Simulation summary

M-dysprosium tantalate, T = 300 K; r2SCAN; size of cubic forces relative to harmonic forces in per cent for classical thermal motion: 14; Γ$_{4ph}$ as a percentage of Γ$_{total}$ for heat-carrying phonons: 5; percentage contribution of tunneling to thermal conductivity: 7
lithium iodide (P6$_{3}$mc, No. 186); r2SCAN; powder d$_{eff}$: 0.14 pm/V; largest second-harmonic generation d coefficient for all-parallel polarisations: 0.17 pm/V; Miller coefficient: 0.016 pm/V